Simulation summary

Compound  Space group  Case  Theory  Result
Hg3ZnS4  I-42m  (110) surface  r2SCAN+rVV10  surface energy σ 0.44 J m-2
GeSi₂V₅  Fmmm  -  r2SCAN  surface energy weighted by Wulff facet area fractions 2.34 J m-2; area fraction of the dominant facet family in the Wulff shape 30 %; flatness of the crystal's equilibrium form 1.118; Wulff shape elongation 1.01; sphericity of the Wulff shape 0.98; E_form (5 nm NP) -0.331 eV atom⁻¹